## CuMo6Te8 in P-1
DFT (r2SCAN) results
net magnetization: 0.00 μB/atom